{"formula": "YbHgSn", "sg": "P63mc", "case": "(11-20) surface, 7.2 Å film", "xc": "HSEsol", "remark": "doubtful: it includes the strain energy of another functional's geometry", "surface energy γ [J/m²]": 0.90}
{"formula": "CaRhP", "sg": "I41md", "case": "(110) surface, 10.2 Å film", "xc": "r²SCAN", "surface energy γ [J/m²]": 1.12}